DFT results

H added to a regular As-As bond near the interface of Al2O3 on the As-terminated (001) face of In0.5Ga0.5As, 1.2 Å inside In0.5Ga0.5As from interface 2, where its bottom As-terminated (001) surface meets Al2O3 / HSE06 (remark: one site in one model; a metastable level; includes a wider rearrangement of the stack; this method missed its lab check) / Et − Ev (0/-1), In0.5Ga0.5As 0.30 eV
V_P-H complex near the interface of coherently strained In0.5Ga0.5As on InP(001), in the InP, 2.3 Å away from interface 1 / TASK (remark: one site in one model; one charge is only metastable; the same calculation in HSE06 missed its lab check) / Et − Ev (+1/0), In0.5Ga0.5As -0.12 eV / Et − Ev (0/-1), In0.5Ga0.5As 0.95 eV / Et − Ev (0/-2), In0.5Ga0.5As 0.96 eV / Et − Ev (-1/-2), In0.5Ga0.5As 0.98 eV